Computed values

a-Ge₄₄Sb₂₅Te₁₈Se₁₃ (at.%) by r2SCAN+rVV10 (remark: a learned potential made the glass) → density 5.459 g/cm³, Young's modulus 34.652 GPa, mean coordination 3.190, mean bond length 2.643 Å, formation energy 0.058 eV/atom
amorphous Fe67P18B15 by r²SCAN (remark: a learned potential made the glass) → density 6.87 g/cm³
amorphous Ga39Sn32In29 oxide by r2SCAN+rVV10 (remark: a learned potential made the glass) → density 6.23 g/cm³
a-(HfO₂)₀.₈₅₇(Lu₂O₃)₀.₁₄₃ by r2SCAN+rVV10 (remark: a learned potential made the glass) → density 9.40 g/cm³